Calculated properties

r2SCAN+rVV10 predicts that the reaction O-H* + O-PO(OMe)2* → (O)2PO(OMe)* + MeOH (later ligand exchange; following O-H* + PO(OMe)3 → O-PO(OMe)2* + MeOH; the grafted P is bonded to one O of the surface) on OH-functionalized amorphous SiO₂ (4.1 groups/nm²) (calculated in a cell of 1.45 square nanometers) (remark: one patch of a glass that a learned potential made; charges from the smooth valence density) has an AIM charge of the reacting P atom in the transition structure of 3.61 e.